We ran HSE06 ΔSCF on r²SCAN+rVV10 geometries on a surface Ti atom (bonded to 5 O, and to C of the adsorbate; 0.9 Å below the adsorbate-free surface's top heavy atom) beside the adsorbed product of the step InMe3 → InMe2* + Me* on pristine (110) facet of rutile-type TiO₂ (coverage 0.87 per nm²) (remark: its lab check passed, but had no case like this; its calibration, in a metal, may not carry over; the product may have lower forms; less sure, as electrons probably drifted into a level that the hole pulls down; less sure for a transition metal in a compound) and found that its Ti 2p3/2 BE (vs. E_vac of the adsorbate-free surface, one-point calibration to experiment) is 463.50 eV.

When a surface Ti atom (bonded to 5 N, and to C of the adsorbate; level with the adsorbate-free surface's top heavy atom) beside the adsorbed product of the step CoCp(CO)2 → Co(C5H5)(CO)* + CO* on bare TiN(100) (coverage 0.86 per nm²) is calculated with PBEsol ΔSCF on r²SCAN+rVV10 geometries (remark: its lab check passed, but had no case like this; its calibration, in a metal, may not carry over; the product may have lower forms), the Ti 2p3/2 core-level binding energy relative to E_F (calibrated against one experimental peak) is 454.70 eV.

We ran RPBE ΔSCF on r²SCAN+rVV10 geometries on a surface Ti atom (bonded to 2 H and 9 Ti, and to 2 C and Si of the adsorbate; 0.5 Å above the adsorbate-free surface's top heavy atom) beside reacted SiMe3Cl (split into C3H7Si (on Ti), 2 × H (on Ti) and Cl (on Ti)) on bare Ti(0001) (coverage 0.84 per nm²) (remark: its lab check passed, but had no case like this; other products may be lower) and found that its Ti 2p3/2 core-level binding energy relative to E_F (calibrated against one experimental peak) is 454.03 eV and its Ti 2p3/2 core-level shift with respect to the substrate line is 0.30 eV.

We ran LAK ΔSCF on r²SCAN geometries on a Ti atom (bonded to 1 H at 1.97 Å, 1 C at 2.16 Å, 1 O at 2.29 Å and 3 Al at 2.64 to 3.20 Å; bonded to the added H; in the electrode's outer plane) at interstitial H (0.9 Å outside the electrode's outer plane) in a stack of amorphous HfO₂ capacitor with Ti₃AlC(001) electrodes (remark: atoms' shifts narrowly missed their lab check; one small model of the interface; the stack's own moments are left out) and found that its Fermi-level-referenced Ti 2p3/2 binding energy (calibrated with one measured line) is 454.35 eV and its ΔE_B(Ti 2p) relative to the electrode-interior average without the defect is 0.18 eV.

When a Ti atom (bonded to 1 O at 2.01 Å and 6 N at 2.17 to 2.24 Å; bonded to the added O; 2.5 Å into the electrode from the electrode's outer plane that the polarization points away from) at interstitial O (2.6 Å into the electrode from the electrode's outer plane that the polarization points towards) in a stack of orthorhombic Hf₀.₅Zr₀.₅O₂ thin film between (111)-oriented TiN electrodes is calculated with r²SCAN ΔSCF (remark: atoms' shifts narrowly missed their lab check; one small model of the interface; a lower structure may be missing; the stack's own moments are left out), the Fermi-level-referenced Ti 2p3/2 binding energy (calibrated with one measured line) is 455.48 eV and the ΔE_B(Ti 2p) relative to the electrode-interior average without the defect is 0.36 eV.

When a surface Ti atom (bonded to 8 Si, and to I of the adsorbate; level with the adsorbate-free surface's top heavy atom; one of 4 alike) beside reacted SiI4 (split into Si (on Si and Ti) and 4 × I (on Ti)) on bare (001) surface of C54-TiSi₂ (coverage 0.64 per nm²) is calculated with PBEsol ΔSCF on r²SCAN+rVV10 geometries (remark: its lab check passed, but had no case like this; the thin slab distorts; the surface is metastable, as it has a lower form; its calibration, in a metal, may not carry over; other products may be lower), the Ti 2p3/2 core-level binding energy relative to E_F (calibrated against one experimental peak) is 453.99 eV.